Calculated properties

| Formula | Space group | Case | Theory | Remark | Isotropic hyperfine parameter a(⁶⁹Ga) [MHz] | Dipolar hyperfine coupling T(⁶⁹Ga) (A∥ = A_iso + 2T) [MHz] |
|---|---|---|---|---|---|---|
| beta-Ga2O3 | - | O-site N paired with O-site C, charge 0, spin 1/2, on the O site with 3 Ga at a mean 1.87 Å and the O site with 3 Ga at a mean 1.87 Å, about Cs symmetry, nucleus: Ga with 5 O at 1.95 to 2.21 Å and 1 C at 2.01 Å, 2.01 Å from the atom with the most spin | HSE06 | this charge is never the stable one; the isotropic part lacks core polarization | -130 | 1.82 |
| wurtzite GaN | P63mc | Fe interstitial defect, charge +1, spin 3/2, about C3v symmetry, nucleus: Ga with 4 N at 1.94 to 1.95 Å, 4.04 Å from the atom with the most spin, mean of 3 alike | PBEsol on HSE06 geometries | the isotropic part lacks core polarization | 40.5 | 1.94 |